Simulation summary

Pb3SnS4 (Pmn21), neutral Sn-on-Pb antisite (site 1 of 2), 32-atom cell, from the pure elements | DFT-LDA (remark: doubtful: it includes the strain energy of another functional's geometry) | formation energy: 0.3 eV
ordered ScTa₀.₅Nb₀.₅O₄ (C2, no. 5), neutral O-site vacancy (site 2 of 4), vs. pure elements, 24 atoms/cell | HSE | formation energy: 5.8 eV
BaSn₂O₃ (Pca2₁, no. 29), neutral O-site vacancy (site 3 of 3), vs. pure elements, 24 atoms/cell | r²SCAN | formation energy: 4.3 eV
ordered Hf₁.₅Zr₀.₅Rh (P4/mmm, no. 123), neutral Hf-site vacancy (13-fold site), vs. pure elements, 24 atoms/cell | GGA-PBEsol | formation energy: 2.7 eV
HfGeO4 (C2/c), neutral O vacancy, 24-atom cell, from the pure elements | MACE-MPA-0+D3(BJ) (machine-learned potential) | formation energy: 4.4 eV
CsRbHgSn (Amm2, no. 38), neutral Hg interstitial, vs. pure elements, 32 atoms/cell | DFT-LDA (remark: doubtful: it includes the strain energy of another functional's geometry) | formation energy: 0.1 eV
Fe6IrGa (R-3m), neutral Ir vacancy, 32-atom cell, from the pure elements | GGA-PBEsol | formation energy: 2.2 eV
CaMn₂NAs (Cmcm, no. 63), neutral B interstitial defect, vs. pure elements, 30 atoms/cell | SevenNet-0+D3(BJ) (machine-learned potential) | formation energy: 0.9 eV